Computed values

crystal & symmetry & functional & D(EF) [per eV per atom] \\
\hline
VPd5Pt4 & C2/m & r2SCAN meta-GGA & 0.94 \\
Sc2MnFe2 & Pmmn & r2SCAN meta-GGA & 0.72 \\
Y4MgPdZn2 & R-3m & r2SCAN meta-GGA & 0.63 \\
MgGa7 & Fm-3m & r2SCAN meta-GGA & 0.37 \\
Sc2Zr3Zn3 & Immm & r2SCAN meta-GGA & 0.71 \\
Mg4Ta3NbN8 & R-3m & r2SCAN meta-GGA & 0.28 \\
SrFe4P12 skutterudite & - & r2SCAN meta-GGA & 0.43 \\
MnAl & P4/nmm & r2SCAN meta-GGA & 0.40 \\
Eu6OsO12 & R-3 & r2SCAN meta-GGA & 0.71 \\
Mn3Al9Ge & P6_3/mmc & r2SCAN meta-GGA & 0.50 \\
YCu8Zn4 & I4/mmm & r2SCAN meta-GGA & 0.33 \\
YNi2Ir3 & P6/mmm & r2SCAN meta-GGA & 0.77 \\
MgPdAu6 & Fmmm & r2SCAN meta-GGA & 0.30 \\
ScMg3Zn8 & R3m & r2SCAN meta-GGA & 0.34 \\
FeCo2CuN & P4/mmm & r2SCAN meta-GGA & 0.58 \\
thorium dodecaboride & Fm-3m & r2SCAN meta-GGA & 0.12 \\
HfNi6Ge4 & P-6m2 & r2SCAN meta-GGA & 0.63 \\
Y3Au2 & P4/mbm & r2SCAN meta-GGA & 1.25 \\
FePt2Cu2 & C2/m & r2SCAN meta-GGA & 0.40 \\
Pt13In9 & C2/m & r2SCAN meta-GGA & 0.32 \\
La4RhAu3 & Pmm2 & r2SCAN meta-GGA & 0.70 \\
Sr4Ge3Si & Pmm2 & r2SCAN meta-GGA & 0.26 \\
Ce2BeSiC & P21/m & r2SCAN meta-GGA & 1.08 \\
Pt9AgZn2 & P4/mmm & r2SCAN meta-GGA & 0.80 \\
Hf2Pd8P & Immm & r2SCAN meta-GGA & 0.25 \\
Ta3RhIr2 & P4/mmm & r2SCAN meta-GGA & 0.70 \\
NbZnAl2 & I-4m2 & r2SCAN meta-GGA & 0.35 \\
Ti2AuAl2 & P4/mbm & r2SCAN meta-GGA & 0.34 \\
Hf3NiPd3As4 & Pm & r2SCAN meta-GGA & 0.090 \\
VZn8 & I4/mmm & r2SCAN meta-GGA & 0.34 \\
ScHf3Ir4 & Pmmm & r2SCAN meta-GGA & 0.66 \\
Mg3In12Bi & P4/mmm & r2SCAN meta-GGA & 0.41 \\